First-principles data

Crystal  System  Theory  Remark  Removal energy (at the easiest site found, with any ligands taken from the surface) [eV]
Si(100)-(2×1), with one OH and one H on each dimer, and every OH on the same side of the row, after replacing 2.5 OH per nm² by Cl  removal of one surface atom as SiCl2(g), 1.18 nm² cell  HSE06//r2SCAN+rVV10  not checked against measurements; an upper bound  5.35
(0001) surface of 4H-polytype SiC after Cl displaces 6.1 OH per nm² from an adlayer of one OH on each top Si  removal of one surface atom as SiCl4(g), periodic surface cell, 0.98 nm² in area  r2SCAN+rVV10  not checked against measurements; an upper bound; on the hexagonally stacked one of this polytype's two terraces; the starting surface has a lower form  8.31